formula & space group & system & functional & average electron effective mass [m₀] \\
\hline
C4Br2F6Te & C2/c, No. 15 & lattice fixed to that of C4Cl2F6Te & HSE06+D3(BJ) & 3.50 \\